HSE06 run on Ge vacancy near the SiO2/Si0.75Ge0.25(001) interface (Si0.75Ge0.25 strained to Si), distance into Si0.75Ge0.25 from interface 1: 7.7 Å, first coordination shell of 1 Ge and 3 Si (remark: one site in one model; not converged with the cell's size; this method missed its lab check) finished: vertical CTL from q = 0 to q = -1 with respect to the Si0.75Ge0.25 VBM = 0.57 eV, relaxation energy after the vertical transition from charge 0 to -1 = 0.23 eV, vertical CTL from q = -1 to q = 0 with respect to the Si0.75Ge0.25 VBM = 0.13 eV, relaxation energy after the vertical transition from charge -1 to 0 = 0.21 eV, configuration coordinate displacement ΔQ for the 0/-1 transition = 9.5 amu^½ Å